Tb₅Ge₃C [#193] was studied in DFT-r2SCAN (remark: 4f levels left out), where its computed VBM–CBM gap equals 0.00 eV.
Ca₂Pt₃O₈ [#166] was studied in DFT-HSE06, where its computed VBM–CBM gap equals 2.97 eV.
Within r2SCAN+rVV10, MgHg₂S₃ [#44] is found to have a computed VBM–CBM gap of 0.93 eV.
Within DFT-HSE06, LiGeS [#164] is found to have a computed VBM–CBM gap of 0.41 eV.